Relaxed structures from a DFT study of W(NtBu)2(NMe2)2 adsorbed on a free monolayer of MoS2, with one top S in 16 missing

They can include metastable forms and reference structures, such as a clean host or a free molecule. Learned potentials proposed many of the starting structures, and made any amorphous part.

A slab (C12H30Mo16N4S31W), relaxed in r2SCAN+rVV10 with the first atom held:
94
Lattice="12.6927 0 0 -6.3464 10.9922 0 0 0 27" pbc="T T F"
S 1.587 0.916 5.052
S 11.073 0.919 5.048
S 3.162 9.197 5.046
S 6.331 9.177 4.998
S 4.748 0.937 5.101
S 7.913 0.936 5.101
S -0.015 3.677 5.075
S 3.169 3.674 5.09
S 6.331 3.674 5.102
S 9.494 3.675 5.089
S -1.605 6.429 5.074
S 1.575 6.428 5.073
S 4.768 6.423 5.05
S 7.895 6.423 5.051
S -3.199 9.199 5.051
S -0.017 9.188 5.085
Mo -0.016 1.817 6.607
Mo 3.152 1.838 6.645
Mo 9.509 1.838 6.645
Mo -1.605 4.594 6.631
Mo 1.577 4.593 6.631
Mo 4.751 4.606 6.644
Mo 7.911 4.607 6.643
Mo -0.015 7.348 6.628
Mo -3.215 7.36 6.608
Mo 3.185 7.36 6.605
Mo 6.332 7.401 6.566
Mo -4.826 10.064 6.569
Mo -1.616 10.094 6.64
Mo 1.583 10.092 6.641
Mo 4.789 10.067 6.56
Mo 6.331 1.847 6.663
S 1.524 0.86 8.164
S 4.732 0.924 8.21
S 7.93 0.922 8.212
S 11.136 0.856 8.159
S -0.014 3.658 8.173
S 3.154 3.683 8.198
S 6.332 3.693 8.211
S 9.509 3.687 8.192
S -1.619 6.441 8.172
S 1.592 6.438 8.171
S 4.785 6.505 8.158
S 7.878 6.504 8.163
S -3.274 9.173 8.163
S -0.02 9.169 8.183
S 3.244 9.174 8.158
H 5.624 9.544 9.946
H 7.035 8.543 10.336
H 10.927 2.488 10.513
H 1.637 8.583 10.577
H 8.526 2.612 10.714
C 6.364 9.319 10.716
H 0.142 10.702 10.731
H 4.098 7.786 10.948
H -5.744 10.222 10.906
H 0.246 7.615 11.1
H -1.203 9.676 11.262
H 5.501 6.778 11.353
C 1.106 8.195 11.447
C 11.009 2.215 11.576
C -0.337 10.251 11.602
H -0.825 1.555 11.694
C 4.852 7.583 11.71
C 8.623 2.384 11.785
N 9.796 1.565 12.028
H 1.782 7.533 11.99
C 5.666 8.847 11.997
H 7.72 1.87 12.11
H -1.496 3.143 12.134
H 5.662 0.061 12.256
H 8.692 3.343 12.317
C 0.659 9.351 12.345
N 4.805 9.897 12.466
H 4.343 7.25 12.616
N 1.789 10.155 12.716
H 7.393 7.769 12.752
W 3.397 10.837 12.979
C 6.713 8.559 13.079
H -5.394 9.456 13.289
H -0.86 8.183 13.364
C 0.008 8.796 13.618
H 6.225 8.24 14.002
H 0.722 8.183 14.17
H -0.321 9.611 14.265
N 9.925 0.094 14.917
H 5.668 10.897 14.938
H 7.866 0.265 15.275
C 11.192 0.093 15.625
C 8.807 0.298 15.819
H 11.366 1.057 16.122
H 8.883 1.269 16.327
H 4.854 10.308 16.402
H 2.443 10.512 16.596

A slab (C12H30Mo16N4S31W), relaxed in r2SCAN+rVV10 with the first atom held:
94
Lattice="12.6927 0 0 -6.3464 10.9922 0 0 0 27" pbc="T T F"
S 1.587 0.916 5.052
S 4.771 6.425 5.048
S 7.898 6.423 5.045
S -3.193 9.204 5.047
S 6.336 9.178 5.001
S 4.751 0.937 5.095
S 7.919 0.934 5.097
S 11.08 0.914 5.052
S -0.012 3.68 5.077
S 3.17 3.677 5.089
S 6.334 3.679 5.096
S 9.499 3.674 5.087
S -1.601 6.431 5.069
S 1.578 6.429 5.073
S -0.01 9.19 5.086
S 3.17 9.201 5.051
Mo -0.014 1.819 6.608
Mo 3.154 1.84 6.64
Mo 9.514 1.837 6.642
Mo -1.604 4.596 6.63
Mo 1.579 4.595 6.633
Mo 4.755 4.608 6.642
Mo 7.915 4.607 6.64
Mo -3.213 7.364 6.599
Mo -0.011 7.351 6.627
Mo 3.189 7.361 6.604
Mo 6.337 7.399 6.564
Mo -4.818 10.066 6.569
Mo -1.609 10.095 6.639
Mo 1.587 10.094 6.642
Mo 4.798 10.065 6.57
Mo 6.336 1.851 6.653
S 1.527 0.863 8.161
S 4.739 0.933 8.194
S 7.93 0.927 8.207
S 11.14 0.861 8.164
S -0.014 3.662 8.175
S 3.158 3.683 8.197
S 6.335 3.694 8.206
S 9.51 3.682 8.193
S -1.621 6.448 8.162
S 1.594 6.442 8.171
S 4.788 6.507 8.157
S 7.887 6.502 8.157
S -3.265 9.173 8.161
S -0.012 9.169 8.193
S 3.246 9.172 8.162
H 7.03 8.642 9.856
H 5.496 9.335 10.409
H 3.144 0.015 10.539
H -2.173 5.129 10.564
H -0.264 6.518 10.672
C 6.537 9.146 10.688
H -0.644 10.586 10.66
H 6.413 6.399 10.887
H -5.657 10.103 10.851
H 3.434 1.662 11.136
H 5.934 1.234 11.294
C 3.246 0.627 11.437
H 4.868 7.087 11.419
C 5.723 0.197 11.569
C -2.507 5.455 11.559
H 9.096 5.466 11.569
C -0.54 6.834 11.688
C 5.914 6.936 11.697
H -0.181 7.851 11.843
N -1.979 6.772 11.863
C 6.611 8.28 11.948
H 2.301 0.584 11.984
H 0.187 10.823 12.202
C 4.383 0.086 12.307
H -2.156 4.702 12.279
N 7.979 8.022 12.297
H -0.019 6.166 12.389
H 5.952 6.316 12.595
N -2.199 9.693 12.605
W -3.026 8.144 12.811
H 4.879 9.198 12.888
C 5.931 9.008 13.115
H 6.429 9.961 13.301
H 4.629 1.93 13.425
C 4.45 0.871 13.622
H 5.99 8.406 14.024
H 5.259 0.493 14.25
H 3.511 0.769 14.17
H 7.972 6.559 14.69
N -3.03 7.803 14.741
H -1.377 9.019 15.171
C -4.012 6.967 15.408
C -2.089 8.377 15.685
H -3.526 6.131 15.93
H 8.124 7.546 16.159
H -1.534 7.591 16.213
H -2.616 8.975 16.443

A slab (C12H30Mo16N4S31W), relaxed in r2SCAN+rVV10 with the first atom held:
94
Lattice="12.6927 0 0 -6.3464 10.9922 0 0 0 27" pbc="T T F"
S 1.587 0.916 5.052
S 6.33 9.179 5.001
S 4.747 0.935 5.102
S 7.913 0.937 5.102
S 11.074 0.918 5.052
S -0.016 3.678 5.078
S 3.167 3.678 5.092
S 6.329 3.679 5.103
S 9.492 3.677 5.092
S -1.606 6.432 5.078
S 1.572 6.433 5.08
S 4.765 6.426 5.056
S 7.893 6.426 5.055
S -3.196 9.198 5.054
S -0.017 9.19 5.092
S 3.163 9.2 5.054
Mo -0.016 1.817 6.609
Mo 3.151 1.84 6.646
Mo 9.508 1.84 6.646
Mo -1.608 4.594 6.633
Mo 1.573 4.596 6.635
Mo 4.75 4.609 6.648
Mo 7.909 4.607 6.647
Mo -3.217 7.361 6.612
Mo -0.017 7.352 6.635
Mo 3.183 7.362 6.612
Mo 6.327 7.404 6.571
Mo -4.824 10.068 6.568
Mo -1.615 10.094 6.646
Mo 1.583 10.096 6.646
Mo 4.792 10.068 6.568
Mo 6.33 1.85 6.66
S 1.525 0.86 8.165
S 4.734 0.927 8.204
S 7.927 0.928 8.211
S 11.134 0.861 8.163
S -0.017 3.658 8.176
S 3.15 3.687 8.197
S 6.329 3.693 8.213
S 9.507 3.684 8.201
S -1.62 6.437 8.17
S 1.587 6.442 8.177
S 4.782 6.508 8.168
S 7.872 6.505 8.161
S -3.278 9.175 8.169
S -0.014 9.176 8.2
S 3.244 9.177 8.165
H 6.552 9.261 9.799
H 0.059 0.637 10.618
H 3.221 1.668 10.558
H -3.445 6.503 10.62
H -1.594 8.271 10.599
C 6.489 8.931 10.848
H 7.053 8.005 10.951
H -1.216 10.967 11.026
H 4.279 2.977 11.12
H 5.429 8.724 11.056
H -2.343 5.322 11.346
H -0.491 7.049 11.261
C 3.549 2.227 11.436
C -1.212 7.829 11.521
C -0.056 0.208 11.625
H 6.135 1.337 11.56
C -3.052 6.124 11.565
N -5.687 9.944 11.744
H 11.562 0.065 11.804
C 5.404 0.591 11.884
H 2.681 2.738 11.857
H 8.809 5.713 12.142
H -0.698 8.61 12.084
H 0.317 0.937 12.345
C -2.37 7.256 12.341
C 4.159 1.268 12.466
N -3.35 8.275 12.595
H -0.479 10.94 12.634
N 3.171 0.285 12.805
W -4.147 9.809 12.959
H 5.284 2.804 13.508
H -1.11 5.941 13.526
C 4.533 2.043 13.735
C -1.85 6.729 13.684
H 3.654 2.538 14.151
H -2.673 6.323 14.275
H -1.386 7.539 14.251
H 4.939 1.364 14.487
H 7.401 7.734 14.689
N -4.744 9.757 14.827
H 2.095 0.738 15.328
C 7.432 8.539 15.423
H 6.415 8.692 15.807
C -4.669 10.839 15.79
H 0.681 0.089 16.185
H -4.631 8.215 16.263
H -4.037 10.557 16.644

A slab (C12H30Mo16N4S31W), relaxed in r2SCAN+rVV10 with the first atom held:
94
Lattice="12.6927 0 0 -6.3464 10.9922 0 0 0 27" pbc="T T F"
S 1.587 0.916 5.052
S 6.33 9.178 5.004
S 4.746 0.933 5.101
S 7.912 0.932 5.101
S 11.073 0.914 5.051
S -0.02 3.678 5.071
S 3.165 3.675 5.088
S 6.328 3.676 5.1
S 9.489 3.675 5.089
S -1.609 6.431 5.079
S 1.568 6.433 5.076
S 4.764 6.425 5.053
S 7.89 6.426 5.055
S -3.198 9.197 5.054
S -0.019 9.187 5.095
S 3.161 9.199 5.054
Mo -0.017 1.816 6.604
Mo 3.151 1.839 6.645
Mo 9.507 1.838 6.644
Mo -1.611 4.593 6.631
Mo 1.572 4.595 6.628
Mo 4.747 4.606 6.643
Mo 7.906 4.607 6.644
Mo -0.02 7.349 6.637
Mo -3.222 7.359 6.609
Mo 3.18 7.359 6.609
Mo 6.325 7.401 6.573
Mo -4.823 10.068 6.571
Mo -1.618 10.092 6.648
Mo 1.58 10.093 6.648
Mo 4.789 10.063 6.569
Mo 6.33 1.849 6.658
S 1.526 0.865 8.168
S 4.736 0.928 8.205
S 7.927 0.927 8.211
S 11.135 0.862 8.159
S -0.018 3.658 8.16
S 3.149 3.686 8.195
S 6.327 3.692 8.209
S 9.503 3.683 8.196
S -1.627 6.437 8.176
S 1.587 6.437 8.175
S 4.777 6.5 8.163
S 7.872 6.504 8.167
S -3.282 9.171 8.165
S -0.02 9.172 8.203
S 3.24 9.172 8.164
H 6.409 10.007 10.009
H 5.533 8.477 10.213
H 3.666 2.153 10.628
H -2.855 10.669 10.554
H -1.017 2.643 10.701
C 6.234 9.169 10.687
H 1.097 4.154 10.79
H 7.183 8.651 10.844
H 10.824 0.239 11.093
H -1.994 4.046 11.175
H 0.054 5.509 11.259
H 3.602 9.711 11.355
C -1.406 3.205 11.553
C 0.64 4.667 11.638
C 3.674 2.08 11.726
C -2.834 10.681 11.655
C 4.338 10.397 11.782
H 4.724 2.016 12.041
C 5.67 9.679 12.019
H -3.382 9.811 12.014
H -1.783 10.588 11.961
H 10.633 2.546 12.126
H 3.239 2.991 12.132
N 2.932 0.914 12.164
H 1.437 5.056 12.275
C -0.251 3.699 12.428
H 4.755 7.785 12.556
N -6.065 10.577 12.598
H 3.949 10.79 12.723
N 0.561 2.593 12.851
C 5.464 8.501 12.978
W 1.223 0.979 13.135
H 6.411 7.987 13.156
H -1.421 5.261 13.38
C -0.807 4.405 13.67
H 5.075 8.854 13.935
H -1.421 3.715 14.253
H 0.008 4.761 14.302
N 1.475 0.784 15.073
H -5.132 9.696 15.098
H 1.709 2.838 15.426
C -4.899 10.51 15.78
C 1.732 1.896 15.969
H -3.93 10.302 16.255
H 2.714 1.796 16.451
H -5.658 10.527 16.576
H 0.976 1.934 16.766

The free adsorbate (C12H30N4W), relaxed in r2SCAN+rVV10:
47
C12H30N4W
W 0.087 0.638 0.301
C 3.037 -0.816 -1.989
C 2.355 -1.338 -0.719
C 3.412 -1.643 0.35
C 1.56 -2.606 -1.04
N 1.484 -0.316 -0.212
H 3.61 0.086 -1.769
H 2.288 -0.572 -2.745
H 3.716 -1.568 -2.397
H 2.932 -1.997 1.264
H 4.104 -2.411 -0.002
H 3.983 -0.743 0.586
H 0.806 -2.396 -1.799
H 1.053 -2.968 -0.144
H 2.222 -3.393 -1.41
C -2.192 -1.992 -1.264
C -2.645 -0.843 -0.359
C -3.654 0.039 -1.105
C -3.288 -1.407 0.914
N -1.525 -0.029 0.017
H -1.706 -1.597 -2.158
H -1.478 -2.627 -0.739
H -3.045 -2.602 -1.57
H -3.983 0.86 -0.467
H -3.196 0.46 -2.002
H -4.53 -0.544 -1.401
H -2.565 -2.012 1.464
H -4.15 -2.03 0.665
H -3.622 -0.595 1.562
C -0.854 1.104 3.14
N 0.263 0.884 2.241
C 1.528 0.875 2.951
H -0.772 2.079 3.64
H -1.795 1.075 2.595
H -0.88 0.334 3.924
H 1.715 1.842 3.438
H 2.349 0.669 2.267
H 1.528 0.106 3.737
C 1.395 2.952 -1.15
N 0.169 2.347 -0.663
C -0.989 3.167 -0.963
H 2.247 2.306 -0.949
H 1.573 3.923 -0.668
H 1.338 3.128 -2.233
H -1.901 2.68 -0.627
H -1.068 3.347 -2.045
H -0.916 4.147 -0.472
